Computed values

InGaZnO4 (amorphous, quench rate = 270 K/ps), Ga atom (neighbours O at 1.82, 1.86 and 1.91 Å; H at 1.57 Å; nearest metal Ga at 3.12 Å; 1.57 Å from the defect) at an O vacancy holding one H (charge +1; as H on metal; the missing O was bonded to 1 In, 1 Ga and 2 Zn; nearest metals Ga at 1.9 Å, Zn at 2.4 Å, Zn at 2.5 Å, In at 2.8 Å and Ga at 3.3 Å) | HSE06 ΔSCF on r2SCAN geometries (remark: not checked against measurements; a learned potential made the glass; without the cell's charged background, about 0.2 eV higher per unit of positive charge) | EB(Ga 2p) − ⟨EB(Ga 2p, defect-free film)⟩ 0.03 eV